Computed values

formula & symmetry & case & theory & result \\
\hline
rhombohedral Li$_{8}$PbO$_{6}$ & R$\bar{3}$, No. 148 & N$_{O}$ & r2SCAN with HSE06 band edges & zero phonon line (hole capture at charge -1) 2.50 eV; relaxation energy (hole capture at charge -1) 1.05 eV; mean phonon energy (hole capture at charge -1) 66 meV; lower bound on the Huang Rhys factor (hole capture at charge -1) 15.9; classical barrier to nonradiative capture (hole capture at charge -1) 0.50 eV; emission peak if radiative (hole capture at charge -1) 1.45 eV \\
cubic RbY$_{3}$F$_{10}$ & Fm$\bar{3}$m, No. 225 & (111) face, terminated by 3 F, with 3 F and RbY$_{3}$ beneath, from the bulk band edges & DFT (r2SCAN) & electron affinity 1.04 eV \\
rhombohedral HfHTeCl & R3m, No. 160 & - & r2SCAN+rVV10 & formation energy -1.21 eV/atom \\
orthorhombic InVO$_{4}$ & Cmcm, No. 63 & Vac$_{In}$ migration, ion charge: 3, path: the easiest & HSE06 on a learned potential's paths & migration barrier 1.90 eV \\
Ba2InAlO5 & P63/mmc & Ba migration by the vacancy mechanism, charge: 2, path: the easiest & r2SCAN on a learned potential's paths & migration barrier 1.79 eV \\
rock-salt MgSe & Fm-3m & (210) surface, ending in MgSe over MgSe, from the bulk band edges & hybrid DFT (HSE06) & ionization potential 5.75 eV \\
Ge$_{0.633}$Pt$_{0.367}$Te & Fm$\bar{3}$m, No. 225 & disordered solid solution & r2SCAN+rVV10 & volume 23.6 Å³/atom \\
zinc blende ZnTe & - & P$_{Te}$–N$_{Te}$ pair & hybrid DFT (HSE06) & net spin moment (charge -2) 0 μB \\